DFT results

| formula | symmetry | case | functional | residual resistivity [μΩ cm] | residual resistivity per defect concentration [μΩ cm per % of sites] |
|---|---|---|---|---|---|
| rhodium (Rh) | Fm$\bar{3}$m | random distribution of Zr on the Rh sublattice, c = 5.8/100 per lattice site, no phonons, direction-averaged | PBEsol + Kubo-Greenwood | 17.0 | 2.9 |